First-principles data

Ga4Se3Te3 (010) (Cm, No. 8), 6.1 Å film / HSE06 / conduction band minimum below the vacuum level 3.81 eV